CsAgZrF6 [P312, No. 149], neutral V_Cs, 54 atoms per supercell by r²SCAN → average outward movement of the atoms coordinating the defect site 0.208 Å, largest atomic shift in the host crystal 0.254 Å
SnZnO2 [Pm, No. 6], neutral V_O (next to 3 Sn and 1 Zn), 32 atoms per supercell by r²SCAN → average outward movement of the atoms coordinating the defect site 0.090 Å, largest atomic shift in the host crystal 0.387 Å
LiCoPO4 [C2/c, No. 15], neutral V_O (3-fold site), 42 atoms per supercell by r²SCAN (remark: doubtful: the result may have an error that comes from the set-up or the analysis) → average outward movement of the atoms coordinating the defect site -0.186 Å
BaCu2Sb2Se6 [P-1, No. 2], neutral V_Se (next to 1 Cu and 2 Sb), 33 atoms per supercell by r²SCAN → average outward movement of the atoms coordinating the defect site -0.358 Å, largest atomic shift in the host crystal 1.288 Å
HfCuAl2 [P4/mmm], neutral Cu vacancy, 32-atom cell by r²SCAN → average outward movement of the atoms coordinating the defect site 0.013 Å, largest atomic shift in the host crystal 0.040 Å
IrSn4 [C2/m, No. 12], neutral V_Ir, 30 atoms per supercell by r²SCAN → average outward movement of the atoms coordinating the defect site -0.051 Å, largest atomic shift in the host crystal 0.111 Å
Rb2SnSb2 [Ibam], neutral Rb vacancy, 30-atom cell by r²SCAN → average outward movement of the atoms coordinating the defect site 0.009 Å, largest atomic shift in the host crystal 0.271 Å
HfZr3CN3 [P4mm, No. 99], neutral Zr_Hf, 32 atoms per supercell by r²SCAN → average outward movement of the atoms coordinating the defect site 0.032 Å, largest atomic shift in the host crystal 0.037 Å
ZrPtS3Te [P3m1], neutral S-on-Te antisite, 24-atom cell by r2SCAN+rVV10 → average outward movement of the atoms coordinating the defect site -0.051 Å, largest atomic shift in the host crystal 0.154 Å
VCo8 [I4/mmm, No. 139], neutral Vac_Co (next to 11 Co and 1 V), 27 atoms per supercell by r²SCAN (remark: doubtful) → average outward movement of the atoms coordinating the defect site -0.009 Å, largest atomic shift in the host crystal 0.086 Å
Sc6Ag5Cu [Immm, No. 71], neutral V_Sc (next to 7 Ag, 1 Cu and 6 Sc), 24 atoms per supercell by r²SCAN → average outward movement of the atoms coordinating the defect site 0.049 Å, largest atomic shift in the host crystal 0.799 Å
MnGaAl [P4_2/mmc, No. 131], neutral Mn_Ga, 24 atoms per supercell by r²SCAN → average outward movement of the atoms coordinating the defect site 0.018 Å, largest atomic shift in the host crystal 0.129 Å
LaCu2Al3 [P6/mmm, No. 191], neutral Al_Cu, 72 atoms per supercell by r²SCAN → average outward movement of the atoms coordinating the defect site 0.078 Å, largest atomic shift in the host crystal 0.084 Å
Ag6TaNbS8 [P-4m2], neutral S vacancy (next to 3 Ag and 1 Nb), 32-atom cell by r²SCAN → average outward movement of the atoms coordinating the defect site -0.557 Å, largest atomic shift in the host crystal 0.836 Å
GaBNP, neutral Ga_B in a sheet, 32 atoms per supercell by PBEsol (remark: doubtful: the result may have an error that comes from the set-up or the analysis) → average outward movement of the atoms coordinating the defect site 0.386 Å
PtPdIn [C2/m, No. 12], neutral Pt_Pd, 36 atoms per supercell by r²SCAN → average outward movement of the atoms coordinating the defect site 0.004 Å, largest atomic shift in the host crystal 0.030 Å
Y6ZnSe5 [C2/m, No. 12], neutral Zn_Se (site 3 of 3), 36 atoms per supercell by r²SCAN → average outward movement of the atoms coordinating the defect site -0.052 Å, largest atomic shift in the host crystal 0.092 Å
SiGe [R3, No. 146], neutral Ge_Si (next to 4 Ge), 32 atoms per supercell by r²SCAN → average outward movement of the atoms coordinating the defect site 0.044 Å, largest atomic shift in the host crystal 0.046 Å
Mg4Pd3In [P4/mmm], neutral In vacancy, 32-atom cell by r²SCAN → average outward movement of the atoms coordinating the defect site -0.030 Å, largest atomic shift in the host crystal 0.160 Å
InGa7TeSe7 [P1, No. 1], neutral V_Ga (site 3 of 7), 32 atoms per supercell by rev-vdW-DF2 → average outward movement of the atoms coordinating the defect site -0.235 Å, largest atomic shift in the host crystal 1.427 Å
Sc3RuCoGa4 [P3, No. 143], neutral V_Sc, 27 atoms per supercell by r²SCAN → average outward movement of the atoms coordinating the defect site -0.063 Å, largest atomic shift in the host crystal 0.205 Å
Ag4Al3 [R3, No. 146], neutral V_Ag (site 2 of 2), 28 atoms per supercell by r²SCAN → average outward movement of the atoms coordinating the defect site -0.046 Å, largest atomic shift in the host crystal 0.131 Å
AgCuZn2 [I-4m2, No. 119], neutral Cu_Zn (site 1 of 2), 36 atoms per supercell by r²SCAN → average outward movement of the atoms coordinating the defect site -0.028 Å, largest atomic shift in the host crystal 0.095 Å
In8PAs6Sb [Cm, No. 8], neutral In_As (site 3 of 6), 32 atoms per supercell by r²SCAN → average outward movement of the atoms coordinating the defect site 0.113 Å, largest atomic shift in the host crystal 0.258 Å